Calculated properties

formula  symmetry  case  functional  remark  result
Cu2SiS3  Cmc21  +1.5% biaxial strain in the (010) plane  DFT (r2SCAN)  without LO-TO splitting  top zone-centre optical mode 543 cm-1
TaTiGe2  P2/m  -  PET-OMat-S (machine-learned potential)  -  formation energy from the elements -0.27 eV atom⁻¹
CrB-type NiB  -  -  DFT (LDA)  -  electronic density of states near the Fermi level (within about 0.2 eV) 0.277 states/eV per atom; mean Fermi velocity ⟨v_F⟩ 4.650 10⁵ m/s
YScGa2N4  P4mm  -  DFT (PBEsol)  -  V/N 11.4 A^3/atom
WMo4  R-3m  -  hybrid DFT (HSE06)  -  V/N 15.5 A^3/atom
Rb3AgTe  P63/m  -  revTPSS  doubtful: it includes the strain energy of another functional's geometry  formation energy from the elements -0.51 eV atom⁻¹
MgCd3S4  P-43m  (001) biaxial strain, ε = -2.4%  rev-vdW-DF2  -  minimum optical phonon frequency ω_min at the Γ point (imaginary modes negative) 49.36 cm-1
CaAl2S4  R-3m  shear strain of +3% between the [1-100] and [0001] directions  vdW-DF3-opt2  -  strain energy 0.930 meV atom⁻¹; shear stress τ 0.456 GPa
CdHgSe2  Cm  -  DFT (LDA)  -  formation energy from the elements -0.36 eV atom⁻¹
K2BaMnBr6  P-3m1  -  DFT (r2SCAN)  doubtful  reciprocal of the direction-averaged inverse hole effective mass 2.167 m_0
LaYAl2In2  P-3m1  -  DFT (LDA)  doubtful: it includes the strain energy of another functional's geometry  formation energy from the elements -0.52 eV atom⁻¹
CsNaO  P4/nmm  -  TM  doubtful: it relaxed to a cell whose proportions differ from the given one's by over 8%  V/N 20.6 A^3/atom